Simulation summary

Within DFT-LDA, CMgZn [P4₂/mmc, tetragonal] is found to have a median energy of the optical transitions of 3.572 eV.
Within TASK, BMg₃N₃ [P4/mmm, tetragonal] (biaxially strained by +2% in the (001) plane, cell otherwise fixed) is found to have a median energy of the optical transitions of 9.131 eV.
Within r2SCAN+rVV10, cubic CaO₃Ti is found to have a median energy of the optical transitions of 6.372 eV.
Within HLE17, GeO₃Zr [P4mm, tetragonal] is found to have a median energy of the optical transitions of 6.813 eV.